## monoclinic AgAl<sub>5</sub>(100) (C2/m, No. 12), 21.0-Å-thick slab
optB86b-vdW results
work function φ: 4.16 eV

## C54 Ge<sub>2</sub>Ti(100), 11.2-Å-thick slab
DFT-r2SCAN results
work function φ: 4.19 eV